Formula & Case & Theory & Remark & Result \\
\hline
fluorine substituting for oxygen in amorphous InGaZnO$_{4}$ with a low density of 4.75 g/cm³ & O site, d(Ga–O) = 1.86, 1.89 Å and d(In–O) = 2.23 Å in the defect-free cell & r²SCAN & a learned potential made the glass; not checked against measurements; one site in one model & trap depth E$_{c}$ − E$_{t}$ (+1/-1) -0.54 eV \\
N_O defect in a-In-Ga-Zn-O with a cation ratio of In:Ga:Zn = 1:3:2 & at the oxygen position bound to gallium at 1.86, 1.87 and 2.19 Å and to indium at 2.30 Å before defect formation & HISS & a learned potential made the glass; not checked against measurements, and a related check on crystals missed; a single hole may be bound too weakly; one site in one model & trap depth E$_{c}$ − E$_{t}$ (0/-1) 1.77 eV; acceptor ionization energy (0/-1) 1.91 eV \\